Calculated properties

According to DFT-r2SCAN, monoclinic MnO8SnTa2 in C2/m, no. 12 has a net magnetization of 0.42 μB per atom.
According to DFT-PBEsol, HfZr2Cr in Pmmm (-1% biaxial strain in the (010) plane) has a net magnetization of 0.45 μB per atom.
At the rSCAN level, RhCo in R-3m shows a net magnetization of 1.37 μB per atom.
According to PBE+U, orthorhombic CrHgO2 in Pnma, no. 62 has a net magnetization of 0.00 μB per atom.
According to HSEsol, SrEu in Cmmm has a net magnetization of 0.00 μB per atom.
At the DFT-PBE level, a free-standing 2D crystal of MnTe (remark: not the ground state) shows a net magnetization of 0.73 μB per atom.
At the DFT-PBE level, tetragonal MnNb2O6 in P42/mnm, no. 136 (using the MgNb2O6 cell parameters) shows a net magnetization of 0.56 μB per atom.
According to DFT (LDA), rhombohedral NiO in R-3m, no. 166 has a net magnetization of 0.00 μB per atom.
According to DFT-PBEsol, CdMnO3 in I4/mcm has a net magnetization of 0.00 μB per atom.
At the LAK level, Ba2MnMoO6 in Fm-3m (at 4.5 GPa) shows a net magnetization of 0.46 μB per atom.
At the AM05 level, TiSi2 in Fm-3m shows a net magnetization of 0.00 μB per atom.
At the DFT-PBEsol level, a free-standing 2D crystal of CoFeO4 (biaxial strain ε_∥ = +1%) shows a net magnetization of 0.50 μB per atom.